Q: What does PET-OMAD-S (machine-learned potential) give for the (110) facet of Ti3Nb2Ru5 intermetallic (P2/m) (11.2 Å slab)?
A: The surface energy is 2.59 J/m2.

Task: estimate the DFT-PBEsol result for the (110) facet of SrPt2In3 intermetallic (Cmcm) (20.2 Å slab).
Answer: surface energy 0.88 J/m2

Q: What does DFT-r2SCAN give for a neutral Ge vacancy in Ti2Ta2GeSi (P4mm) (24-atom cell)?
A: The mean outward shift of the defect site's first shell of neighbours is -0.040 Å and the largest shift of a host atom is 0.132 Å.

Q: What does DFT-PBEsol give for a bismuth substitutional on titanium (Bi_{Ti}) in AsNTi2 (P6_3/mmc) (1-in-16 replacement)?
A: The density of states within about 0.4 eV of the Fermi level is 0.438 states/eV per atom.

Q: What does EAM (force field) give for Ag4CuPd5 (Amm2)?
A: The bulk modulus is 146 GPa.

Q: What does AM05 give for the neutral copper interstitial (Cu_{i}) in calcium ruthenium oxide Ca3RuO6 (R-3) (40-atom simulation cell)?
A: The net spin moment of the cell is 9 μB and the largest spin moment on one atom is 1.550 μB.

Task: estimate the SOGGA result for a manganese substitutional on iridium (Mn_{Ir}) (8-fold site) in Hf4Ir3Cu intermetallic (I4/mmm) (1-in-12 replacement).
Answer: density of states within about 0.4 eV of the Fermi level 0.595 states/eV per atom

Task: estimate the DFT-r2SCAN result for a neutral copper-on-cobalt antisite defect (Cu_{Co}) in CoNi4Cu3 intermetallic (P2/m) (32-atom simulation cell).
Answer: density of states within about 0.4 eV of the Fermi level 0.971 states/eV per atom, spin polarisation near the Fermi level -57.08 %, net spin moment of the cell 13.52 μB and largest spin moment on one atom 2.050 μB

Task: estimate the DFT-r2SCAN result for a mercury substitutional on indium (Hg_{In}) in indium iron fluoride InFeF3 (Pm-3m) (1-in-8 replacement) (remark: doubtful: the cells may be in different spin or electronic states, so their differences needn't come from the stated change).
Answer: density of states within about 0.4 eV of the Fermi level 0.488 states/eV per atom

Q: What does r²SCAN+D3(BJ) give for C substituting for N (site 4 of 7) in Sc4Al3N7 (Cm) (1 in 21)?
A: The substitution energy is 4.43 eV.

Task: estimate the DFT-r2SCAN result for Hf3VS4Se4 (Pm) (remark: doubtful: the cells may be in different spin or electronic states, so their differences needn't come from the stated change).
Answer: largest spin moment on one atom 1.412 μB

Q: What does HSE12s give for a thin film exposing the (11-20) face of BaLa3 intermetallic (approximately 11 Å thick, with Ca on the outermost Ba sites)?
A: The calculated band gap is 0.00 eV.